Calculated properties

Compound, Symmetry, Case, Theory, Remark, Result
"bare θ-TaN(0001), ending in Ta", -, "C atom (in C4H12NSi; bonded to 3 H and N; one of 2 alike) of reacted SiMe3(NMe2) (split into C4H12NSi (on Ta), CH2 (on Ta) and H (on Ta)), adsorption density 1.12 nm⁻²", r²SCAN on r²SCAN+rVV10 geometries, "the surface is metastable, as it has a lower form; other products may be lower", "ground-state Bader charge of C 0.31 e; Bader charge on core-ionised C, counting the hole's positive charge -0.80 e; Bader electrons gained by the adsorbate upon core-hole creation (overestimates the charge transfer) 0.60; spread of the C 1s initial-state shifts across like atoms (highest minus lowest) 0.17 eV"
fourth intermediate in the aqueous cleavage of the Ge-O bond of Ge(OH)F2-OGe(OH)3 (a cluster model of GeO2) by HF2⁻, -, "3 further explicit waters, etchant at 1 mol/L, associative path; at this point: adduct", B3LYP-D4/C-PCM, -, interatomic distance r(Ge-O) for the bond to the departing group 1.880 Å
a single Ag adatom at an A step (with a square microfacet) of Cu(111), -, -, transition-state theory on RPBE with r²SCAN+rVV10's prefactor, the same calculation in r2SCAN+rVV10 missed its lab check on barriers, rate constant k(25 °C) per path for hops along the step's lower edge 3.5e+09 s⁻¹; rate constant k(100 °C) per path for hops along the step's lower edge 1.3e+10 s⁻¹; rate constant k(250 °C) per path for hops along the step's lower edge 5.8e+10 s⁻¹
"1.4×10²¹ cm⁻³ C-doped GaAlAs2 (P-4m2 host, Ga-site dopant fraction 12.5%)", -, "chemically ordered alloy, periodic neutral impurities, r2SCAN lattice of the undoped host, spin-orbit coupling neglected", LAK on r²SCAN geometries, not checked against measurements; its carriers are neither clearly free nor bound, Γ-valley energy relative to the conduction band minimum in the undoped host 0.142 eV; Ec(0.94 of Γ→M) − E_CBM in the undoped host 0.247 eV
diamond cubic Si, Fd-3m, "Pt on Si's site next to Sn on Si's site, charge +1, spin 1/2, about Cs symmetry, nucleus: Si with 1 Pt at 2.34 Å and 3 Si at 2.34 to 2.39 Å, 4.04 Å from the atom with the most spin, mean of 2 alike", DD-PBE0 on HSE06 geometries, the isotropic part lacks core polarization, ²⁹Si Fermi contact term -13.4 MHz; anisotropic ²⁹Si hyperfine constant b (A∥ = a + 2b) -6.57 MHz
amorphous In-Ga oxide (In:Ga = 1:2), -, "O atom (bonded to 2 In and 1 Ga; 2.78 Å from the defect) at an O vacancy holding one H (charge -1; as H on metal; the missing O was bonded to 2 In and 1 Ga; nearest metals In at 1.6 Å, Ga at 1.8 Å, In at 2.5 Å, Ga at 3.1 Å and Ga at 3.3 Å)", HSE06 on r²SCAN geometries, "such values missed their lab check; a learned potential made the glass; metals trap two of the electrons, and in HSE06 such forms are almost never as stable as charge +1", ¹⁷O QCC (C_Q) 4.69 MHz
β-Ga2O3, C2/m, "Cl on O's site next to S on O's site, charge +1, on the O site with 3 Ga at 1.84 to 1.94 Å, atom: Ga with 4 O at 1.90 to 2.07 Å, 1 S at 2.29 Å and 1 Cl at 2.47 Å, 2.3 Å from the defect", PBEsol ΔSCF on r²SCAN geometries, "such values missed their lab check, which had only other elements", Ga 2p binding energy shift with respect to the corresponding site in the pristine bulk 0.66 eV; Ga 2p XPS chemical shift vs. the mean of all gallium sites in the defect-free crystal 0.60 eV
"aqueous cleavage of the In-O bond of In(OH)2(H2O)-OZn(OH)(H2O)2 (a cluster model of an oxide of In, Ga, Zn or Sn, such as IGZO or ITO) by water", -, "model with 3 extra explicit waters, bond hydrolysis in pure water", LC-ωPBE-D3(BJ)/SMD//B3LYP-D4, "this method missed its lab check; the change with temperature is unreliable; the metal has fewer neighbors than in many solids, so may react far more easily than its film; the metal may hold too few waters; ωB97M-V's barriers on metals are below measured ones; forms with a further bridge, which can be much lower, were left out", log10 of the Eyring rate constant per bond (s⁻¹) in pure water at 80 °C 7.3; log10 of the Eyring rate constant per bond (s⁻¹) in pure water at 160 °C 6.7
InP, -, "Cd dopant on an In site adjacent to antisite P on the In sublattice, charge state -1", DFT (r2SCAN), -, "Q_P (Bader, single atom at r = 1.2 Å from the defect centre) -0.55 e; Q_P (Bader, single atom at r = 1.7 Å from the defect centre) -0.02 e; Q_P (Bader, single atom at r = 2.6 Å from the defect centre) -0.58 e; Q_P (Bader, single atom at r = 3.0 Å from the defect centre) -0.74 e; Q_In (Bader, single atom at r = 3.3 Å from the defect centre) 0.83 e; Q_P (Bader, single atom at r = 3.5 Å from the defect centre) -0.58 e"
InAs, F-43m, "(001)[100] shear loading, all other σij = 0", DFT (r2SCAN), -, "bond distance r_In–As (bond with the largest elongation, shear strain 17.5%) 2.719 Å; bond distance r_In–As (bond with the largest elongation, shear strain 21%) 2.738 Å; bond distance r_In–As (bond with the largest elongation, shear strain 24.5%) 2.755 Å; bond distance r_In–As (bond with the largest elongation, shear strain 28%) 2.768 Å; bond distance r_In–As (bond with the largest elongation, shear strain 29.8%) 2.772 Å; bond distance r_In–As (bond with the largest elongation, shear strain 30.6%) 2.775 Å"
Si3N4/Al0.25Ga0.75N system (polar Al0.25Ga0.75N orientations), -, Si atom (bonded to 4 N at 1.73 to 1.80 Å; 1.8 Å from the defect's centre; 1.2 Å into the amorphous Si3N4 from the interface at the N face (000-1) of Al0.25Ga0.75N) at an N dangling bond (backed by two Ga and one Al) (charge +1; 0.6 Å into the Al0.25Ga0.75N from the interface at the N face (000-1) of Al0.25Ga0.75N) in a stack, PBEsol ΔSCF on HSE06 geometries, atoms' shifts narrowly missed their lab check; one small model of the interface; the defect has rebonded away from its first site; the frozen core made Si's shifts 12% too large in test molecules, "Si 2p binding energy shift relative to the average inside the defect-free amorphous Si3N4 0.56 eV; Si 2p core-level shift in the initial-state approximation, relative to the average for atoms inside the amorphous Si3N4 in the absence of the defect 0.62 eV; Si 2p final-state shift, referenced to the mean peak position in the interior of the pristine amorphous Si3N4 -0.06 eV"
bare monoclinic HfO2(-111), -, "C atom (bonded to N and 3 C; one of 2 alike) of intact adsorbed SiH2(NHtBu)2, coverage 0.76 per nm²", PBEsol ΔSCF on r²SCAN+rVV10 geometries, "not checked against measurements; at best metastable, as a reacted form is lower", core-level C 1s binding-energy shift (relative to C bonded to N and 3 C in gaseous SiH2(NHtBu)2) -0.23 eV
outward diffusive transport of H at the mixed Al–Ru termination of RuAl(110), -, "H adlayer at 10.5 at./nm² (8 at./cell), only the most weakly held atom starting below the surface, from its energetically preferred site within a depth of 2.15 Å to its preferred surface site", r²SCAN+rVV10 on rescaled rev-vdW-DF2 geometries, not checked against measurements; the slab may have a lower magnetic state, overall activation barrier Ea (not ZPE-corrected) 0.09 eV
interface between SiO2 and Si(001) in model 3, -, "Si dangling bond (backed by three Si, a centre of the Pb family) near the interface, 0.9 Å into the Si from interface 1, total charge 0, reaction: Si-H + HF → Si-F + H2", hybrid DFT (HSE06), one path at one site in one model; the products have a lower arrangement; not checked against measurements, ETS − EFS 1.93 eV; energy of reaction (final minus initial state) -0.30 eV
hydroxylated alpha-Al2O3(0001) (15.3 bridging OH/nm²), -, "one impact of a neutral 50 eV Ar atom, normal incidence, impact parameter 1.44 Å to H (0.8 Å above the top) and 0.95 Å to O (at the top), slab at 0 K", r²SCAN molecular dynamics, "the total energy wasn't well conserved; one trajectory, not a mean", "end-of-run kinetic energy of the non-escaping atoms at t = 432 fs 8.13 eV; final ΔE_pot (t = 432 fs) 12.33 eV; E_diss (damping into the surrounding solid, end of the 432 fs run) 28.46 eV"
InN, -, "Hf dopant on an In site, charge state +1, free-carrier scattering neglected, directionally averaged", HSE06 (partly with r²SCAN force constants) + T-matrix and Boltzmann transport, the same calculation in r2SCAN missed its lab check on dopants that give free carriers; the defect's scattering is probably a little low, critical defect concentration for a 10% drop in κL at 300 K 3.6e+19 cm^-3; critical defect concentration for a 50% drop in κL at 300 K 4.6e+20 cm^-3